DFT results

bare HfO₂(001) (monoclinic, rearranged, 2.8 HF adsorbed per nm²), reaction HF(g) → HF(surface, split or whole), simulation cell with a 1.05 nm² cross-section parallel to the surface; RPA@PBEsol//r2SCAN+rVV10 (remark: not checked against measurements; a rebuilt layer, which a real surface needn't reach); average reaction energy from zero to this coverage: -2.32 eV